Computed values

HISS run on orthorhombic intermetallic Mg4La2PtPd (space group Amm2, no. 38), Ba_La (next to 10 Mg and 3 Pd), 1 in 6 finished: density of states within about 0.4 eV of the Fermi energy = 0.458 states/eV per atom
PET-OMAD-S (machine-learned potential) run on Hf3Zr3CN3 (space group P1), neutral Hf-on-Zr antisite (next to 2 C and 4 N), 30-atom cell, from the pure elements finished: formation energy E_f = 0.11 eV
HSE06 hybrid DFT run on Pt3Te8 (space group R-3), neutral Pt vacancy, 33-atom cell, Te-rich (remark: doubtful: it includes the strain energy of another functional's geometry) finished: formation energy E_f = 0.35 eV
rVV10 run on triclinic Si2Te2I (space group P-1, no. 2) finished: harmonic mean of the directional hole effective masses = 0.432 m₀
HSE06 hybrid DFT run on hexagonal scandium gallium antimonide Sc10Ga3Sb3 (space group P-62m, no. 189), Sc_Sb^×, 32-atom cell finished: density of states within about 0.4 eV of the Fermi energy = 0.578 states/eV per atom
DFT (PBEsol) run on ThCr2Si2-type NpFe2Ge2 (remark: doubtful) finished: enthalpy of formation = -0.14 eV/atom
r2SCAN meta-GGA run on D022-TiNi3 (100), 5.3 Å film finished: mean distance to the closest neighbouring atom = 2.467 Å, film thickness t from the outermost nuclear positions = 3.522 Å, min. internuclear distance = 2.453 Å
HSE06 hybrid DFT run on orthorhombic ScAsSe (001) (space group Pnma, no. 62), 13.6 Å film finished: E_vac − E_VBM = 5.00 eV